Simulation summary

rhodium aluminide (#221), unsupported (100) film with a thickness of 1.94 nm, made, 13-atomic-layer slab, Al termination on both surfaces, 300 K, current ∥ [011]
functional: r2SCAN
remark: not checked against measurements; magnetic here, unlike the bulk, perhaps spuriously
conductance per unit width in the ballistic limit: 13.1 G₀/nm
area-specific ballistic conductance G_bal/A: 0.523 ×10¹⁵ S/m²
bulk-normalized ballistic conductance per area: 1.27
conductivity relative to bulk at the same constant relaxation time: 1.02
relative contribution of the majority spin channel to the total ballistic conductance: 66 %

pristine monoclinic ZrO2(-111), C atom (bonded to 3 H and N; one of 2 alike) of intact adsorbed SiMe3(NMe2), surface coverage 0.75 nm⁻²
functional: r²SCAN ΔSCF on r²SCAN+rVV10 geometries
remark: not checked against measurements
C 1s core-level shift relative to C bonded to 3 H and one N in gas-phase SiMe3(NMe2): -0.48 eV
initial-state C 1s CLS (ref.: C bonded to 3 H and N in gas-phase DMATMS): 0.73 eV
core-hole screening contribution to the C 1s BE shift with respect to C bonded to 3 H and one N in the free Me3SiNMe2 molecule: -1.21 eV

diamond cubic silicon, Sc interstitial, charge +1, spin 1, about C3v symmetry, nucleus: Si with 4 Si at 2.34 to 2.45 Å and 1 Sc at 2.82 Å, 2.82 Å from the atom with the most spin, mean of 3 alike
functional: r²SCAN on HSE06 geometries
remark: the ground state is unsure
N↑ − N↓ in the atom's Voronoi cell: 0.104 electrons

Pca2₁ Hf0.5Zr0.5O2 with 6.25% Sc on cation sites, compensated by vacancies on 1.56% of O sites, single-domain (111) epitaxial film at +3% in-plane biaxial strain, single Hf15Zr15Sc2O63 SQS, 1 ∥ long axis, 3 ∥ polarization defined relative to the fluorite phase
functional: PBEsol
remark: not checked against measurements
piezoelectric constant e33: -1.83 C/m²
piezoelectric constant e31: -3.51 C/m²
piezoelectric constant e32: -2.55 C/m²
piezoelectric constant e15: -0.44 C/m²
piezoelectric constant e24: 0.87 C/m²

GaN (wurtzite), Li content 4.17% and P content 4.17% of cation sites, fully relaxed, single Ga44Li2P2N48 SQS, single domain
functional: r2SCAN
remark: not checked against measurements
piezoelectric constant e33: 0.70 C/m²
piezoelectric constant e31: -0.39 C/m²
piezoelectric constant e15: -0.27 C/m²
e31,f: -0.56 C/m²

amorphous SiO2 with 4.1 OH per nm², reaction O-H* + Ru(PhEt)(Et-chd) → O-Ru(PhEt)(Et-chd·H)* (Ru(PhEt)(Et-chd) = (1-ethyl-1,4-cyclohexadiene)(ethylbenzene)ruthenium) at a full inhibitor layer of trimethoxy(propyl)silane (bound by Si(nPr)(OMe)3 + H* → SiC5H13O2* + CH4O; 2.8 per nm²), less one molecule per cell,, 1.45 nm² cell
functional: r²SCAN+rVV10
remark: not checked against measurements; one patch of a glass that a learned potential made; the slab has a lower form
reaction energy from the separated reactants to the adsorbed products: -0.01 eV

single Ga atom on freestanding pristine monolayer MoSe2 in the 1H phase
functional: HSE06+rVV10 on r²SCAN+rVV10 geometries
remark: the same calculation in r2SCAN+rVV10 missed its lab check
E_sheet + E_free atom − E_sheet+atom at the most stable site: 1.35 eV
transition-state energy for penetration relative to the free atom: 1.59 eV

amorphous In-Zn oxide (In:Zn = 1:1), O atom (bonded to 2 In and 2 Zn; 3.70 Å from the defect) at interstitial H (charge +1; as a hydroxyl; nearest metals Zn at 2.4 Å, In at 2.5 Å, Zn at 2.6 Å, In at 2.7 Å and Zn at 2.7 Å)
functional: HSE06 on r²SCAN geometries
remark: such values missed their lab check; a learned potential made the glass; includes a lasting rearrangement of the glass
¹⁷O QCC (C_Q): -1.68 MHz

the gas-phase ion-pair formation e⁻ + SFCl → SF⁺ + Cl⁻ + e⁻
functional: CCSD(T)//ωB97X-D3(BJ)
remark: not checked against measurements
thermodynamic energy threshold E_thr at 0 K: 9.33 eV

hydroxylated (-111) surface of monoclinic HfO2 with 2.3 terminal and 2.3 bridging OH groups per nm², O atom (in CO2; bonded to C, and to Hf of the surface; one of 2 alike) of reacted CO2 (turned into CHO3 (with OH from the slab, on Hf)), surface coverage 0.76 nm⁻²
functional: HSE06 ΔSCF on r²SCAN+rVV10 geometries
remark: not checked against measurements; other products may be lower
O 1s CLS vs. C-bonded O in gas-phase CO2: -4.08 eV

adsorbed SiHOH on the Ru/Si-terminated (110) surface of CsCl-type RuSi
functional: optB88-vdW//rev-vdW-DF2
remark: the same calculation in rev-vdW-DF2 missed its lab check
ΔE_form with H2O, SiH4 and H2 gases as the energy reference: -1.56 eV

an antiparallel bilayer of CdBr2 on InSe midway between AbbA BaC and AbbA CbA stacking, sites lettered from the bottom, anions in capitals, strained to a common lattice
functional: HSE06-D3(BJ) on r²SCAN+rVV10 geometries
remark: not checked against measurements
electrostatic potential difference (vacuum above minus vacuum below): 57.0 mV

(010) YF3, reaction Y(Me2amd)* + 2 F* → Y vacancy + YF2(Me2amd)(g) (Me2amd = N,N'-dimethylacetamidinate) at a top Y atom (originally bonded to 8 F), 1.66 nm² supercell
functional: HSE06-D3(BJ)//r²SCAN+rVV10
remark: not checked against measurements
desorption energy of the volatile etch product: 5.34 eV

α-PbO2-like TiO2 with 2 Ti → In and 1 O vacancy per 12-formula-unit cell, most stable arrangement identified, cell fully relaxed at 0 GPa
functional: PBEsol
remark: the same calculation in r2SCAN+rVV10 missed its lab check; the rutile cell can't hold a distortion that may lower it; these methods wrongly put other TiO2 phases below rutile; the α-PbO2-type cell's phonons weren't tested
total energy referenced to the rutile polymorph: -23.3 meV per formula unit

Pca2₁ ZrO2 with 6.25% Sc on cation sites, compensated by vacancies on 1.56% of O sites, (111) film with ε_xx = ε_yy = -2% in the film plane, one Zr30Sc2O63 SQS supercell, homogeneous reversal, former spacer layers carrying the polarization afterwards and former polar layers acting as spacers
functional: LDA
remark: not checked against measurements
ΔE_sw (switching barrier): 35.3 meV per formula unit
ΔE(reversed − initial), same dopant site occupancy: 20.0 meV per formula unit
c-axis spontaneous polarization, half the polarization change on switching: 56.7 μC/cm2

wurtzite CoO(0001) with 5.7 bridging OH per nm² (a model of cobalt's native oxide), MoCl5 adsorbed on a full inhibitor layer of acetylacetone (enol) (bound by Hacac + OH* → C5H7O2* + H2O; 2.8 per nm²), 1.40 nm² cell
functional: optB88-vdW//r²SCAN+rVV10
remark: not checked against measurements; a surface atom is drawn up, over an unknown barrier; includes a rearrangement of the surface; its electronic state is in doubt; this method nearly closes the oxide's gap
ΔE_ads for the molecularly adsorbed state (negative = stable): -3.29 eV